DFT results

vdW-DF2 predicts that AlH3(NMe3) adsorbed on bare Rh(111) (molecular adsorption, coverage 1.01 nm⁻²) (remark: partly dissociated, with a bond stretched by over 18%) has a shortest interfacial Al-Rh bond, adsorbate Al to substrate Rh of 2.43 Å.
rev-vdW-DF2 predicts that Al(Me-amd)Cl2 adsorbed on Al/Rh-terminated RhAl(110) (Me-amd: N,N'-dimethylacetamidinate) has a nearest-neighbour Al_ads–Rh_surf distance of 2.43 Å, a shortest bond between an Al atom of the adsorbate and an Al atom of the surface of 2.89 Å, a nearest-neighbour N_ads–Rh_surf distance of 2.35 Å, a nearest-neighbour N_ads–Al_surf distance of 1.99 Å, a nearest-neighbour Cl_ads–Al_surf distance of 2.58 Å and an Al–N bond distance in the adsorbate of 2.03 Å.